| Formula | Space group | System | Functional | Remark | Result |
|---|---|---|---|---|---|
| AlCoTi (001) | #63 | 10.0 Å film | HSE12s | - | density of states within about 0.2 eV of the Fermi level 0.515 states/eV per atom |
| YLaSeS (11-20) | #160 | 8.0 Å film | HSE06 | - | density of states within about 0.2 eV of the Fermi level 0.454 states/eV per atom |
| Mg2Pd5Al | Pbam | (100) surface, 5.4 Å film | HISS | - | density of states within about 0.2 eV of the Fermi level 0.268 states/eV per atom |
| Ba2LuWO6 | Fm-3m | (110) surface, 11.7 Å film | PBEsol | - | density of states within about 0.2 eV of the Fermi level 0.391 states/eV per atom |
| GeSeTe | #25 | isolated sheet, 1 layer | r2SCAN+rVV10 | doubtful | density of states within about 0.2 eV of the Fermi level 0.239 states/eV per atom |
| La2Pt6Zn | - | (0001) film, about 12 Å thick (on the ordered crystal's own axes), with Pd for the outermost Pt | vdW-DF-cx | - | density of states within about 0.2 eV of the Fermi level 0.208 states/eV per atom |
| NbPt2 | Immm | (100) surface, 7.0 Å film | PBEsol | - | density of states within about 0.2 eV of the Fermi level 0.845 states/eV per atom |
| TiRuCoGe | F-43m | - | HSE06 | - | density of states within about 0.2 eV of the Fermi level 0.247 states/eV per atom; spin polarisation near the Fermi level 99.86 %; largest spin moment on one atom 1.474 μB |
| Au2In | I4/mcm | (101) surface, 9.1 Å film | PBEsol | - | density of states within about 0.2 eV of the Fermi level 0.372 states/eV per atom |
| Ir2Ni5Ga | Fmmm | (110) surface, 4.2 Å film | r2SCAN | - | density of states within about 0.2 eV of the Fermi level 0.959 states/eV per atom; spin polarisation near the Fermi level -44.17 %; largest spin moment on one atom 0.895 μB |
| V5Se2S2 | C2/m | (001) surface, 12.9 Å film | HSE06 | - | density of states within about 0.2 eV of the Fermi level 0.457 states/eV per atom |
| Ag3Te (10-11) | #194 | 10.6 Å film | WC | - | density of states within about 0.2 eV of the Fermi level 0.192 states/eV per atom |
| Mg4Au3Ga | P4/mmm | (110) surface, 11.6 Å film | r2SCAN | - | density of states within about 0.2 eV of the Fermi level 0.325 states/eV per atom |
| BaMg2Ga6 | Immm | (100) surface, 8.6 Å film | HSE06 | doubtful | density of states within about 0.2 eV of the Fermi level 0.286 states/eV per atom |
| TiPt2 | Immm | - | PBEsol | - | density of states within about 0.2 eV of the Fermi level 0.642 states/eV per atom; mean Fermi velocity 4.343 10⁵ m/s; shear modulus (Hill average) 93.54 GPa; Young's modulus (Hill average) 248.8 GPa; Poisson's ratio (Hill average) 0.330; longitudinal speed of sound in a polycrystal 4.767 km/s |
| In2PdCa | - | thin film exposing the (001) face, about 8 Å thick, with Sn for the outermost In | r2SCAN | - | density of states within about 0.2 eV of the Fermi level 0.710 states/eV per atom |
| Ir2RuSi2 (10-11) | #164 | 11.4 Å film | r2SCAN | - | density of states within about 0.2 eV of the Fermi level 0.557 states/eV per atom |
| CuAg9 (110) | #47 | 6.9 Å film | HSE06 | doubtful | density of states within about 0.2 eV of the Fermi level 0.207 states/eV per atom |
| RhAl2 | P-62m | (10-10) surface, 18.4 Å film | r2SCAN+SOC | - | density of states within about 0.2 eV of the Fermi level 0.349 states/eV per atom |
| AuMgBa | - | thin film exposing the (101) face, about 12 Å thick (on the ordered crystal's own axes), with Cu for the outermost Au | HSE06 | - | density of states within about 0.2 eV of the Fermi level 0.594 states/eV per atom |
| Al5NiRh6 (010) | #65 | 18.8 Å film | HISS | - | density of states within about 0.2 eV of the Fermi level 0.149 states/eV per atom; spin polarisation near the Fermi level -1.40 %; largest spin moment on one atom 1.494 μB |
| HfYP2 (11-20) | #166 | 3.8 Å film | r2SCAN+SOC | doubtful | density of states within about 0.2 eV of the Fermi level 0.491 states/eV per atom |
| Ca2ScO3 | - | (001) film, about 10 Å thick ({110} on the underlying cubic axes), with Mg for the outermost Ca | r2SCAN | - | density of states within about 0.2 eV of the Fermi level 0.252 states/eV per atom |
| ScHfIr2 | I4/mmm | (100) surface, 6.6 Å film | r2SCAN | - | density of states within about 0.2 eV of the Fermi level 0.576 states/eV per atom |